First-principles data

HSE06 ΔSCF on r2SCAN geometries run on zircon-type HfSiO4, silicon-vacancy pair (Si_Hf–V_O), charge +2, atom: Hf with 7 O at 2.01 to 2.43 Å, 2.2 Å from the defect (remark: such values missed their lab check, which had only other elements; the frozen core may make Hf's shifts 10 to 20% too large) finished: Hf 4f BE shift vs. pristine crystal = 0.94 eV
PBEsol ΔSCF on r2SCAN geometries run on monoclinic HfO2 (P21/c), C on O's site next to La on Hf's site, charge +3, on the O site with 3 Hf at 2.04 to 2.14 Å, atom: Hf with 6 O at 2.07 to 2.22 Å and 1 C at 2.38 Å, 2.2 Å from the defect (remark: such values missed their lab check, which had only other elements; the frozen core may make Hf's shifts 10 to 20% too large) finished: Hf 4f BE shift vs. pristine crystal = 0.49 eV